* beta-Si3N4 (P63/m), interstitial Si, net spin 1 μB at charge +3 and 0 μB at charge +2, in a metastable form at charge +2: HSE (remark: such values missed their lab check) Franck–Condon energy EFC in final charge state +3, from the ground-state geometry of initial charge state +2 1.10 eV, Huang–Rhys factor in charge state +3, starting from the geometry of charge state +2 19, effective phonon energy ħΩ in charge state +3, along the +3/+2 configuration coordinate 52 meV, Franck–Condon energy EFC in final charge state +2, from the ground-state geometry of initial charge state +3 1.25 eV, Huang–Rhys factor in charge state +2, starting from the geometry of charge state +3 25, effective phonon energy ħΩ in charge state +2, along the +3/+2 configuration coordinate 44 meV
* HfO2 in the tetragonal P42/nmc phase with 6.25% silicon substitution on the cation sublattice, on a (111) polar-phase template at +2% epitaxial strain, in its own energetically favored orientation, one Hf30Si2O64 quasirandom configuration: HSE06 on r2SCAN+rVV10 geometries (remark: the same calculation in r2SCAN+rVV10 missed its lab check; the polar phase is strongly distorted; the tetragonal cell is distorted, and is tetragonal only on average) ΔE relative to the polar Pca2_1 film -27.6 meV per formula unit